DFT results

Crystal  Space group  Case  Theory  net magnetic moment μ [μB per atom]
tetragonal MnFe$_{2}$Ni$_{9}$  P4/mmm  +2.25% (001) biaxial strain, out-of-plane dimension fixed  RPBE  1.25
Mn2CoNiSb2  R3m  at 12 GPa  PBE  1.17
VSnSe3S  -  sheet, +0.8% biaxial strain in its plane  PBEsol  0.09
trigonal Ge$_{2}$V$_{2}$Te$_{5}$  P-3m1  P-3m1-ordered, unlike-pair fraction 43%  r2SCAN+rVV10  0.49